Calculations on missing oxygen atom in a low-density amorphous InGaZnO4 network of 4.75 g/cm³ (realization no. 2 of the 168-atom cell) with HSE06 + transition-state theory with r2SCAN prefactors (remark: a learned potential made the glass; not checked against measurements; the highest saddle's energy is only estimated) yield a log10 of the effective defect diffusivity in cm²/s at 100 °C, Fermi level at the conduction band minimum, including trapping at charge 0 of -30.1, a log10 of the effective defect diffusivity in cm²/s at 200 °C, Fermi level at the conduction band minimum, including trapping at charge 0 of -23.7, a log10 of the effective defect diffusivity in cm²/s at 300 °C, Fermi level at the conduction band minimum, including trapping at charge 0 of -19.5 and a log10 of the effective defect diffusivity in cm²/s at 400 °C, Fermi level at the conduction band minimum, including trapping at charge 0 of -16.6.